an Rh atom inserted into amorphous Al2SiO5 (charge state +3, ground-state site in each structural model, averaged over models) was studied in r2SCAN (remark: a learned potential made the glass), where its Bader charge of Rh equals 1.36 e and its total magnetisation equals 0.0 μ_B.

Within r²SCAN on r²SCAN+rVV10 geometries, a surface Rh atom (bonded to H and 9 Rh, and to Al of the adsorbate; 0.1 Å above the adsorbate-free surface's top heavy atom; one of 3 alike) beside intact adsorbed AlH3(NMe3) on adsorbate-free Rh(111) (adsorption density 1.01 nm⁻²) (remark: partly dissociated, with a bond stretched by over 18%) is found to have a ground-state QTAIM charge of Rh of -0.32 e and an atoms-in-molecules (AIM) charge on Rh with the core vacancy present and its charge counted of -0.37 e.